the aqueous conversion of [MoCl3(OH)2(H2O)]⁻ (octahedral, triplet) to [MoOCl3(H2O)2]⁻ (octahedral, singlet), balanced by liquid water by LC-ωPBE-D3(BJ)/SMD//B3LYP-D4 with no outer waters (remark: not checked against measurements) -> ΔG°(25 °C) 24.6 kJ/mol
aqueous conversion of [Sr(C3H2O4)(H2O)6] (square antiprismatic, singlet, ligand bound by 2 carboxyl O) to [Sr(C3H2O4)(H2O)7] (square antiprismatic, singlet, ligand bound by 1 carboxyl O), balanced by liquid water; ligand, in any protonation state: malonate by r²SCAN-D4/SMD//B3LYP-D4 with no outer waters (remark: not checked against measurements) -> ΔG°(25 °C) -1.9 kJ/mol
aqueous conversion of [Nb(O2)3(H2O)]⁻ (roughly capped octahedral, singlet, ligand bound by 6 O) to [Nb(HO2)(O2)2(OH)]⁻ (pentagonal pyramidal, singlet, ligand bound by 5 O, protonated at O), balanced by liquid water; ligand, in any protonation state: peroxide by LC-ωPBE-D3(BJ)/SMD//B3LYP-D4 with no outer waters (remark: not checked against measurements) -> ΔG°(25 °C) 16.5 kJ/mol
aqueous conversion of [RuF3(OH)(H2O)2]⁻ (octahedral, doublet) to [RuF3(OH)]⁻ (square planar, quartet), balanced by liquid water by PBE0-D3(BJ)/SMD//B3LYP-D4 with no outer waters (remark: not checked against measurements) -> ΔG°(25 °C) -11.4 kJ/mol
aqueous conversion of [In(C6H5O7)(H2O)3] (octahedral, singlet, ligand bound by 1 alcohol O and 2 carboxyl O, protonated at carboxyl O) to [In(C6H6O7)(OH)(H2O)2] (octahedral, singlet, ligand bound by 1 alcohol OH and 2 carboxyl O, protonated at carboxyl O and coordinated alcohol O), balanced by liquid water; ligand, in any protonation state: citrate by ωB97M-V/SMD//B3LYP-D4 with no outer waters (remark: not checked against measurements) -> ΔG°(25 °C) 15.8 kJ/mol
aqueous conversion of [Zn(C2H2N3)(H2O)5]⁺ (octahedral, singlet, ligand bound by 1 ring N) to [Zn(C2H3N3)(OH)(H2O)3]⁺ (trigonal bipyramidal, singlet, ligand bound by 1 ring N, protonated at ring N), balanced by liquid water; ligand, in any protonation state: 1,2,3-triazole by ωB97M-V/SMD//B3LYP-D4 with no outer waters (remark: not checked against measurements) -> ΔG°(25 °C) 16.7 kJ/mol
the aqueous conversion of [Sb(NH2OH)(OH)3] (seesaw, singlet, ligand bound by 1 amine N, protonated at O on N) to [Sb(NH2O)(OH)2] (trigonal pyramidal, singlet, ligand bound by 1 O on N), balanced by liquid water; ligand, in any protonation state: hydroxylamine by LC-ωPBE-D3(BJ)/SMD//B3LYP-D4 with no outer waters (remark: not checked against measurements) -> ΔG°(25 °C) -0.5 kJ/mol
aqueous conversion of [SnCl2(H2O)4]²⁺ (octahedral, singlet) to [SnCl2(H2O)5]²⁺ (pentagonal bipyramidal, singlet), balanced by liquid water by LC-ωPBE-D3(BJ)/SMD//B3LYP-D4 with no outer waters (remark: not checked against measurements) -> ΔG°(25 °C) 18.5 kJ/mol